According to DFT-HSE06, Fe_Hf in non-crystalline HfSiO (atomic ratio Hf:Si:O = 16.7:16.7:66.7) (remark: this method missed its lab check; a learned potential made the glass; only 2 of 6 sites gave a value) has a standard deviation over sites of the vertical level above valence band (charge -2 to -3) of 0.11 eV. At the r2SCAN+rVV10 level, non-crystalline Al-Hf-Si-O-N (cation ratio Al:Hf:Si = 52:32:16, N/(N+O) = 0.1) (remark: a learned potential made the glass; this method failed its lab check; its conductivities tend to be low) shows a Allen-Feldman thermal conductivity (600 K) of 1.10 W/(m K).